Calculated properties

| Formula | Symmetry | Case | Functional | Remark | Result |
|---|---|---|---|---|---|
| HfGeSe | P4/nmm | - | PET-OMAD-S (machine-learned potential) | without LO-TO splitting | highest Γ-point phonon frequency 212 cm⁻¹ |
| Cs₂HfBr₂I₄ | No. 12 | - | GGA-PBEsol | without LO-TO splitting | highest Γ-point phonon frequency 199 cm⁻¹ |
| Zr₃S₂Se₄ | No. 146 | - | r2SCAN+D3(BJ) | - | theoretical direct gap E_g,dir 1.423 eV |
| ordered CdS₀.₅Te₀.₅ | No. 160 | - | r²SCAN | - | softest optical mode frequency at q = 0 (negative if unstable) 33.51 cm⁻¹; lattice thermal conductivity (κ_xx + κ_yy + κ_zz)/3 at room temperature 4.749 W/m·K; phonon thermal conductivity κ_ph in the plane normal to c at room temperature 4.845 W/m·K; κ_L along the c axis at room temperature 4.556 W/m·K; orientation-averaged phonon thermal conductivity at room temperature for isotopically pure material 4.830 W/m·K |
| Zr₆PdSb | No. 200 | - | GGA-PBEsol | - | K_0 120 GPa |
| RbNaCdS₂ | No. 119 | - | GW (G₀W₀@HSE06) | - | theoretical band-gap energy 3.26 eV |
| ordered Hg₀.₂Zn₀.₈Te | No. 156 | - | SOGGA | - | atomic volume 28.8 Å³ per atom |
| Ca₄N₂BrI | No. 166 | - | TM | - | formation enthalpy -1.44 eV/atom |
| V₂PdAuS₄ | No. 164 | - | DFT-LDA | - | DOS near E_F (about ±0.2 eV) 0.438 states/eV per atom |
| MgCd₂ZnTe₄ | No. 160 | - | BEEF-vdW | - | conduction-band effective mass 0.09 m_e |
| Pd7Zn | Fm-3m | - | PET-OMAD-S (machine-learned potential) | - | shear modulus (VRH average) 46.77 GPa; E_Hill 129.3 GPa; single-crystal elastic constant C11 212.7 GPa; single-crystal elastic constant C12 168.3 GPa; single-crystal elastic constant C44 76.56 GPa; Poisson's ratio ν_H in the Hill approximation 0.382 |
| ScMoN₃ | No. 26 | - | r2SCAN-L | - | harmonic mean of the directional hole effective masses 1.117 m_e |
| SrLa₂SnO₆ | No. 148 | uniaxial strain ε = -4.5% along [11-20] | r²SCAN | - | c 14.55 Å; density ρ 6.266 g/cm3; avg. NN distance r_NN 2.149 Å; minimum first-shell distance around Sr 2.398 Å; longest center-to-vertex distance in the Sr coordination polyhedron 2.493 Å; strain averaged over the two transverse directions 1.491 % |
| Ag₂ScGaSSe₃ | No. 1 | - | GGA-PBEsol | - | polycrystalline transverse sound velocity 1.497 km s⁻¹; θ_D^el 173.9 K |
| ScZrN | No. 187 | - | HSE12s | - | atomic volume 15.8 Å³ per atom |
| MgCdCu₂O₄ | No. 160 | - | SevenNet-l3i5 (machine-learned potential) | - | shear modulus (VRH average) 15.62 GPa; E_Hill 44.77 GPa; single-crystal elastic constant C11 150.1 GPa; single-crystal elastic constant C12 102.2 GPa; single-crystal elastic constant C13 86.39 GPa; single-crystal elastic constant C33 149.8 GPa |